[DFT-PBEsol] a 6-atom Bi cluster on bare cubic TaN(100), distorted, lowest flat-lying form (remark: a soft, vacancy-free slab, unlike the real crystal): minimum Bi–Bi distance within the cluster = 3.02 Å, shortest bond length to surface Ta = 2.99 Å, Q_Bader of the cluster = -1.03 e, Hirshfeld-partitioned net spin moment on the supported cluster = 0.0 μ_B, E_adh (vs. isolated cluster at its as-adsorbed geometry, positive if bound) = 9.81 eV
[r²SCAN-D4//PBE0-D3(BJ)] the gas-phase reaction IrCp(CO)(NH3) → IrCp(NH3) + CO (remark: not checked against measurements): bond dissociation enthalpy at 298 K = 300.4 kJ/mol
[DFT-r2SCAN] 4H-SiC (P63mc), interstitial B: d_NN(B–C) at q = +1 = 1.73 Å, d_NN(B–C) at q = -1 = 1.45 Å
[LAK + a wind-force scattering model] orthorhombic calcium monosilicide (Cmcm), vacancy-mediated Si self-diffusion jump, jump distance 2.44 Å, fractional displacement (0, -0.14, -0.5) (remark: the same calculation in r2SCAN missed its lab check): K (= Z*_w·ρ, j ∥ jump direction, negative along the electron flow) = -471 μΩ·cm
[ωB97M-V//ωB97X-D3(BJ)] gas-phase dissociation NiH(acac)⁻ → Ni(acac)⁻ + H, acac: acetylacetonato (remark: not checked against measurements): energy change on dissociation at 0 K = 3.39 eV
[ωB97X-D3(BJ)] gaseous ZrF4(OH2)⁻, doublet, in loosely held pieces, anion of: aquatetrafluorozirconium: net Hirshfeld charge on the Zr atom = 0.52 e, minimum Hirshfeld charge on a single F atom = -0.36 e, Hirshfeld charge of the most positive fluorine atom = -0.34 e, spin population (Hirshfeld) of the zirconium atom = 0.91, Hirshfeld spin population on each F atom = 0.02
[PBE0-D3(BJ)//ωB97X-D3(BJ)] the gas-phase dissociative ionization e⁻ + SnH3(SiH3) → SnH2(SiH3) + H⁺ + 2 e⁻ (remark: not checked against measurements): thermochemical threshold at 0 K = 16.66 eV
[rev-vdW-DF2] the reaction Mo((CH3)3CN)(N(CH3)2)2* → Mo((CH3)3CN)(N(CH3)2)* + N(CH3)2* on Si-terminated hexagonal MoSi2(10-11) (remark: this method missed its lab check; only an estimate, as no saddle converged): forward activation barrier from the adsorbed reactant = 0.40 eV
[rev-vdW-DF2//r²SCAN+rVV10] Si3H8/hydroxylated α-Al2O3(0001), bridging OH density 15.3 nm⁻², 0.73 intact molecules per nm² (remark: not checked against measurements): adsorbate binding energy E_b (more negative = stronger binding) = -0.46 eV
[scalar-relativistic r²SCAN] pair of neutral Ti and In atoms in vacuum, lowest state found, impact parameter b = 0, vs. E_cm (remark: not checked against measurements; r2SCAN's free Ti atom has a configuration that isn't the lowest in CCSD(T)): distance of closest approach at 1 eV = 2.064 Å, distance of closest approach at 3 eV = 1.928 Å, distance of closest approach at 10 eV = 1.681 Å, distance of closest approach at 30 eV = 1.405 Å, distance of closest approach at 100 eV = 1.100 Å
[PBEsol ΔSCF on r²SCAN+rVV10 geometries] bare Rh(111), Cl atom (bonded to Si; one of 2 alike) of intact adsorbed Si2Cl6, coverage 1.01 per nm² (remark: its lab check passed, but had no case like this; at best metastable, as a reacted form is lower; a charge-transfer final state, so the main line may lie higher): Cl 2p3/2 XPS peak position on a Fermi-referenced binding-energy scale calibrated with one measured line = 199.67 eV
[DFT-r2SCAN] theta-CuGa2 (remark: not checked against measurements): ρ₀λ product along a (constant mean free path approximation) = 8.96 ×10⁻¹⁶ Ω m², resistivity–mean free path product for transport along c, constant-λ approximation = 13.1 ×10⁻¹⁶ Ω m², direction-averaged ρ₀λ product (constant mean free path approximation) = 10.0 ×10⁻¹⁶ Ω m²